Simulation summary

We ran PBE+D3(BJ) on a freestanding sheet of Pt3Se4Te2 [#156] (2L) and found that its mean density of states in a window of roughly ±0.2 eV centred on E_F is 0.305 states/eV per atom.
We ran DFT (r2SCAN) on a WTa(100) slab [#65] (film 4.8 angstroms in thickness) and found that its mean density of states in a window of roughly ±0.2 eV centred on E_F is 1.048 states/eV per atom.